Calculated properties

Compound  Case  Functional  Remark  Result
a free-standing (-111) film of 5 cation layers cut from monoclinic (P21/c) Hf0.5Zr0.5O2  Hf and Zr in alternate planes, 2×1 cell, bare  one-shot HSE06 on r²SCAN+rVV10 orbitals and geometries  not checked against measurements; the k-mesh can miss a band edge  Eea relative to the bulk conduction-band edge (mean of both sides) 2.50 eV
unsupported 6-cation-layer (111) slab cleaved from ferroelectric o-HfO2 (Pca21)  bulk P ∥ c, clean slab  r²SCAN+rVV10  not checked against measurements; the k-mesh can miss a band edge  electron affinity χ of the positively poled surface, referenced to the bulk conduction band minimum 1.07 eV; electron affinity χ of the negatively poled surface, referenced to the bulk conduction band minimum 3.79 eV